Calculated properties

| Compound | Case | Functional | Remark | Result |
|---|---|---|---|---|
| the aqueous equilibrium [V(H2O)6]³⁺ + H3SiO4⁻ ⇌ [V(H3SiO4)(H2O)5]²⁺ + H2O | ligand, in any protonation state: silicate | ωB97M-V/SMD//B3LYP-D4 with no outer waters | this method missed its lab check; the method's mean absolute error on like measurements is 9.3 log units | log10 of the complex formation constant at 25 °C 20.9; ΔrG° at 25 °C -119.3 kJ mol⁻¹ |
| aqueous equilibrium [Ca(H2O)8]²⁺ + C10H12N2O8⁴⁻ ⇌ [Ca(C10H12N2O8)(H2O)2]²⁻ + 6 H2O | ligand, in any protonation state: ethylenediaminetetraacetate | r2SCAN-D4/SMD//B3LYP-D4 with 12 explicit outer waters | the same calculation in ωB97M-V/SMD missed its lab check; the method's mean absolute error on like measurements is 2.9 log units | log10 of the complex formation constant at 25 °C 27.4 |
| C3H4N2 binding to [Ru(C3H4N2)2(H2O)4]³⁺ in water (giving [Ru(C3H4N2)3(H2O)3]³⁺ + H2O) | ligand, in any protonation state: imidazole | PBE0-D3(BJ)/SMD//B3LYP-D4 with no outer waters | the same calculation in ωB97M-V/SMD missed its lab check; the method's mean absolute error on like measurements is 10.0 log units | log10 of the complex formation constant at 25 °C 10.9 |
| the aqueous equilibrium [Ce(H2PO4)(H2O)8]³⁺ + H2PO4⁻ ⇌ [Ce(H2PO4)2(H2O)7]²⁺ + H2O | ligand, in any protonation state: phosphate | r2SCAN-D4/SMD//B3LYP-D4 with no outer waters | the same calculation in ωB97M-V/SMD missed its lab check; the method's mean absolute error on like measurements is 10.1 log units | log10 of the complex formation constant at 25 °C 14.3 |